First-principles data

Task: estimate the rev-vdW-DF2 with HSE06 band edges result for an In(Al) center in cubic AlP (Δμ_i = 0 for all elements, relative to the elemental phases) (remark: not checked against measurements).
Answer: formation energy (E_F = E_g/2) 1.08 eV and thermodynamically stable charge state at E_F = E_VBM + E_g/2 0.00 e

Q: What does LDA on r2SCAN geometries give for the (10-10) IDB* in indium nitride (InN) (P6_3mc, #186) (ε_zz = +3% (z ∥ plane normal), enthalpy at the corresponding fixed σ_zz) (remark: not checked against measurements)?
A: The planar fault energy is 186 mJ/m².

Q: What does detailed balance with unit sticking on rev-vdW-DF2 give for SiHF3* on Si-terminated Mo3Si(110) (remark: this method missed its lab check on binding energies)?
A: The desorption rate constant at 200 °C, log10(k/s⁻¹) is 8.6, the desorption rate constant at 300 °C, log10(k/s⁻¹) is 10.0 and the desorption rate constant at 400 °C, log10(k/s⁻¹) is 10.9.

Task: estimate the transition-state theory on ωB97M(2)//PBE0-D3(BJ) result for the gas-phase reaction Si(nPr)(OMe)3 + HF → SiF(OMe)3 + C3H8 (remark: not checked against measurements; the barrier from the reactants' complex may be much higher).
Answer: log10 k_eff (s⁻¹) per molecule at 100 Pa co-reactant pressure and 200 °C -13.5, log10 k_eff (s⁻¹) per molecule at 100 Pa co-reactant pressure and 300 °C -10.7 and log10 k_eff (s⁻¹) per molecule at 100 Pa co-reactant pressure and 400 °C -8.8

Task: estimate the r2SCAN+rVV10 result for AlMeCl2 adsorbed on bare monoclinic ZrO2(-111) (non-dissociative adsorption, θ = 0.75 nm⁻²).
Answer: min. d(Cl–Zr), adsorbate Cl to surface Zr 2.76 Å, min. d(Al–O), adsorbate Al to surface O 1.75 Å, largest-magnitude change in Al-Cl bond length on adsorption (signed) 0.153 Å, largest-magnitude change in Al-C bond length on adsorption (signed) 0.009 Å and largest-magnitude change in C-H bond length on adsorption (signed) 0.004 Å

Q: What does rev-vdW-DF2 give for *SiHBr2 → *SiHBr + *Br on C54-TiSi2(111) (Si-terminated) (remark: not checked against measurements)?
A: The ΔE of reaction with adsorbates at infinite separation is -0.15 eV.

Q: What does ωB97M-V//ωB97X-D3(BJ) give for the gas-phase dissociative ionization e⁻ + SiF2(NEt2) → SiF(NEt2)⁺ + F + 2 e⁻ (remark: not checked against measurements)?
A: The 0 K thermochemical threshold energy is 12.84 eV.

Q: What does r2SCAN+rVV10 give for Si2H6 adsorbed on α-cristobalite SiO2(101) with 4.9 Si-CH3 per nm² (non-dissociative adsorption, θ = 0.61 nm⁻²)?
A: The surface preparation energy (distortion to the adsorption geometry) is 0.02 eV, the deformation energy of the adsorbate is 0.00 eV, the adsorbate-surface interaction energy relative to the deformed fragments is -0.28 eV and the adsorption energy contribution from nonlocal vdW correlation is -0.22 eV.

Q: What does r2SCAN with semicore states give for an O atom (bonded to 1 In and 3 Zn at 1.88 to 2.22 Å) in amorphous In-Zn-O with In:Zn = 1:3 (non-defective cell, melt-quench realization 1) (remark: such values missed their lab check; a learned potential made the glass)?
A: The ¹⁷O C_Q is 2.88 MHz.

Task: estimate the r2SCAN with HSE06 band edges result for a H(O) center in zinc indium gallium oxide (ZnInGaO4) (R3m, #160) (at the 3a Wyckoff position with 1 Ga + 3 Zn neighbours, average distance 1.98 Å) (remark: a further charge may be stable; this method missed its lab check).
Answer: highest stable defect charge state 1 e and lowest thermodynamically stable charge state 0.00 e

Q: What does PBE0-D3(BJ) give for the gas-phase reaction BCl2(NMe2) → BCl(NMe2) + Cl (remark: not checked against measurements)?
A: The bond dissociation enthalpy, ΔH_298 is 493.4 kJ/mol and the ΔS of reaction at T = 298 K and p = 1 bar is 145 J/(mol K).

Task: estimate the RPBE//r2SCAN+rVV10 result for the etch step (*N)SiF3 + PF5(g) → *N(PF4) + SiF4(g) (PF5 breaking the last Si-N back bond; once the site has reacted with 2 HF; the site also has a dative bond) on NH2/NH-terminated β-Si3N4(0001) (6.0 and 6.0 nm⁻², respectively) (1.50 nm² slab cell) (remark: not checked against measurements; other bonds change too; the by-product is still bonded; the reference surface relaxed to a lower form).
Answer: reaction energy from the separated reactants to the adsorbed products, before desorption 1.27 eV and E_des of the gaseous product -1.13 eV

Task: estimate the PBE0-D3(BJ)//ωB97X-D3(BJ) result for gaseous GeEt3Cl (name: chlorotriethylgermane) (remark: not checked against measurements; the ion is at best metastable).
Answer: negative-ion vertical detachment energy 1.91 eV

Q: What does r2SCAN-D4//ωB97X-D3(BJ) give for the dissociation of gaseous ZrCl4(OH2) into ZrCl4 and H2O (remark: not checked against measurements)?
A: The BDE(0 K) is 0.61 eV.

Task: estimate the a collision-limit estimate on ωB97M-V//PBE0-D3(BJ) with Lindemann falloff result for the gas-phase reaction SiCl3OH → SiCl2OH + Cl (remark: not checked against measurements).
Answer: log10 of an upper bound on the rate constant in s⁻¹ at 300 °C, in 100 Pa of N2 -25.8

Task: estimate the RPBE on rescaled r2SCAN geometries result for the V_Si–B complex in nickel silicide (NiSi) (Pnma, #62) (B neighbouring 6 Ni and 2 Si, vacancy creation included, B from B2H6 precursor giving off H2, Si removed to its elemental phase) (remark: not checked against measurements).
Answer: dissolution energy neglecting zero-point vibrations 1.53 eV and ZPE-corrected solution energy (ZPE from r2SCAN) 1.16 eV

Q: What does r2SCAN-D4//ωB97X-D3(BJ) give for the polar dissociation of an isolated ZrCl2Br molecule to ZrClBr⁺ and Cl⁻ by electron impact (remark: not checked against measurements)?
A: The 0 K thermochemical threshold energy is 8.85 eV.

Q: What does rev-vdW-DF2//r2SCAN+rVV10 give for the reaction Hf(NMe2)4 → C8H23HfN4* + H* (by C-H scission; Hf(NMe2)4 = tetrakis(dimethylamido)hafnium) at a full inhibitor layer of C6H6 (bound by C6H6 → C6H6*; 2.5 per nm²), less one molecule per cell, on bare Ru(0001) slab (in-plane cell area 1.57 nm²) (remark: not checked against measurements; an unconfirmed saddle; the inhibitors move aside, over an unknown barrier)?
A: The TS energy relative to separated reactants is -0.11 eV, the activation barrier relative to the adsorbed state is 0.56 eV and the TS energy on the inhibited surface relative to that on the uninhibited surface, each at its best site is 2.73 eV.

Task: estimate the PBEsol + Boltzmann transport with a constant relaxation time result for Mg3Pt2Al intermetallic (Fd-3m, #227) (cell and coordinates from the r²SCAN meta-GGA) (remark: the same calculation in r2SCAN missed its lab check on Hall coefficients for a constant mean free path).
Answer: low-field ordinary Hall constant at 295 K (positive if hole-like) -1.91 ×10⁻¹⁰ m³/C

Task: estimate the r2SCAN-D4//ωB97X-D3(BJ) result for the gas-phase dissociative ionization e⁻ + MoO2Cl(NEtMe) → MoO2Cl⁺ + NEtMe + 2 e⁻ (remark: not checked against measurements).
Answer: 0 K thermochemical threshold energy 12.84 eV

Q: What does r2SCAN+rVV10 give for the band of the Si-H stretch of SiH bonded to two Cl and Ge (one mode per cell) at the reacting site after the step SiH2Cl2(g) → SiHCl2* + H* (at the two atoms of one dimer (bare Si and bare Ge)) on (2×1) reconstruction of clean Si(001) (2.4 nm² per periodic cell) (remark: the product may have lower forms)?
A: The average length of the stretching bonds is 1.480 Å and the interatomic force constant along the bond axis, from the Cartesian Hessian is 17.1 eV/Å².

Q: What does HSE06 give for the H(i)–O(As) center in aluminum arsenide (AlAs) (lowest-energy structure taken separately for each charge) (remark: not checked against measurements)?
A: The Ω_rel at q = 0 is -22.0 Å^3, the minimum dE_f/dε over defect orientations for biaxial tensile strain in the (001) plane, charge state 0 is 69 meV/%, the max. slope of formation energy vs. (001) biaxial tensile strain across orientational variants of the defect, charge 0 is 188 meV/%, the dE_f/dε for uniaxial stress ∥ [110] (ε > 0 in tension, q = 0, min. over orientations) is -26 meV/% and the rate of change of the formation energy with uniaxial-stress tensile strain along [110], q = 0, highest value over orientations is 109 meV/%.

Q: What does r2SCAN+rVV10 give for Zr(NMe2)4 adsorbed on fluorinated wurtzite ZnO(10-10), with 11.9 F per nm² (non-dissociative adsorption, θ = 0.50 nm⁻²) (remark: the surface is metastable, as it has a lower form; a bond of the surface opens)?
A: The net Bader charge of the adsorbate is 0.42 e and the change in vacuum level on adsorption is -1.48 eV.

Q: What does PBE0-D3(BJ)//ωB97X-D3(BJ) give for gaseous TiCpCl2 (name: dichloro(cyclopentadienyl)titanium) (remark: not checked against measurements)?
A: The ionisation energy (vertical) is 7.85 eV, the adiabatic ionization potential is 7.73 eV, the EA_v is 1.13 eV, the adiabatic electron affinity (EA_a) is 1.44 eV and the negative-ion vertical detachment energy is 1.73 eV.

Q: What does r2SCAN+rVV10 give for a free-standing (111) film of 5 cation layers cut from polar orthorhombic (Pca21) HfO2 (polar axis c, with 1 × (O replaced by N on the positive face and H⁺ added on the negative face) per 45 Å² cell) (remark: not checked against measurements)?
A: The average M–O_2c bond length on the negative polar face is 2.00 Å, the average net Bader charge of O with 2 cation neighbors at the P− surface is -1.28 e, the average M–O_3c bond length on the negative polar face is 2.14 Å, the average net Bader charge of O with 3 cation neighbors at the P− surface is -1.33 e, the average M–O_4c bond length on the negative polar face is 2.17 Å and the average net Bader charge of O with 4 cation neighbors at the P− surface is -1.33 e.

Task: estimate the LAK on r2SCAN geometries result for an O atom (bonded to 1 In, 1 Ga and 2 Zn; 3.41 Å from the defect) at an O vacancy holding one H (charge +1; as H on metal; the missing O was bonded to 1 Ga and 2 Zn; nearest metals Ga at 1.9 Å, Zn at 2.0 Å, Zn at 2.3 Å, In at 3.0 Å and Ga at 3.4 Å) in In-Ga-Zn oxide (amorphous, 5:1:3 metal atomic ratio) (remark: such values missed their lab check; a learned potential made the glass).
Answer: ¹⁷O C_Q -4.29 MHz

Q: What does r2SCAN+rVV10 give for a three-coordinated Si dangling-bond site (all three neighbours O) near the interface of SiO2 on a Si(001) substrate, interface model 2 (2.6 Å into the amorphous SiO2 from interface 1, total charge 0, reaction: Si• + NH3 → Si-NH2 + H) (remark: one path at one site in one model; the released atom ends up bonded, not free; an end point may not be fully relaxed; a higher saddle may be missing; more than one step, with one saddle converged; not checked against measurements)?
A: The energy barrier from the initial state to the transition state is 0.55 eV.

Q: What does rev-vdW-DF2//r2SCAN+rVV10 give for the reaction TaCl5 → TaCl4* + Cl* (dissociative adsorption) on bare Ir(111) (1.02 nm² cell) (remark: not checked against measurements)?
A: The E_ads before reaction (negative = bound) is -2.23 eV, the overall reaction energy, from the separated reactants to the product is -2.34 eV and the reaction energy at the most stable site found, from separated reactants to product is -2.41 eV.

Task: estimate the r2SCAN result for an O atom (bonded to 1 In, 1 Ga and 1 Zn; to 1 In, 2 Ga and 1 Zn without the defect; 1.58 Å from the defect) at an O vacancy holding two H (charge +2; as one H on metal and a hydroxyl; the missing O was bonded to 2 In, 1 Ga and 1 Zn; nearest metals Zn at 1.9 Å, In at 2.2 Å, Ga at 2.4 Å, In at 2.6 Å and Zn at 3.2 Å) in In-Ga-Zn oxide (amorphous, 2:1:2 metal atomic ratio) (remark: not checked against measurements; a learned potential made the glass; without the cell's charged background, about 0.2 eV higher per unit of positive charge; with the core hole its sign may differ).
Answer: ΔE_B(O 1s, initial state) with respect to the pristine-film O average -0.01 eV and O 1s BE shift (initial state only, same atom, defective minus pristine) -0.20 eV

Task: estimate the transition-state theory on rev-vdW-DF2//r2SCAN+rVV10 result for the reaction CH3Cl(g) → CH3* + Cl* (dissociative adsorption) at two neighbouring top atoms (bare C and bare C) on 4H-SiC(000-1) with all other sites capped by H (in-plane supercell area 0.98 nm²) (remark: r2SCAN+rVV10 missed its lab check on barriers; a higher saddle may lie on the way; a spin crossing wasn't calculated).
Answer: log10 of the number of barrier crossings per second per free site from the gas at 1 Torr, 1100 °C 1.2, log10 of the number of barrier crossings per second per free site from the gas at 1 Torr, 1350 °C 1.6 and log10 of the number of barrier crossings per second per free site from the gas at 1 Torr, 1600 °C 2.0

Q: What does ωB97M-V/SMD//B3LYP-D4 give for the aqueous GeF3-SiH3 + F⁻ reaction (Ge–Si cleavage, SiGe cluster model) (microsolvated by 3 extra waters, 1 mol/L etchant, associative route) (remark: this method missed its lab check; ωB97M-V's barriers for Ge and SiGe are far above those from measured etch rates)?
A: The contribution of the gas-phase electronic energy to Δ‡G at T = 25 °C is 173.5 kJ/mol, the solvation contribution to the Gibbs free energy of activation (implicit solvent, 25 °C) is -10.4 kJ/mol, the zero-point energy contribution to the Gibbs free energy of activation at 25 °C is -10.7 kJ/mol, the thermal correction to ΔH‡ at 25 °C (ZPE not included) is -5.9 kJ/mol and the entropy correction (-TΔS) to the Gibbs activation energy at 25 °C is 13.5 kJ/mol.

Task: estimate the transition-state theory on CCSD(T)//PBE0-D3(BJ) result for the gas-phase reaction TeH(NEt2) → TeH(NHEt) + C2H4 (remark: not checked against measurements).
Answer: decadic logarithm of k∞ in s⁻¹ at a temperature of 200 °C -15.2, decadic logarithm of k∞ in s⁻¹ at a temperature of 300 °C -10.2 and decadic logarithm of k∞ in s⁻¹ at a temperature of 400 °C -6.6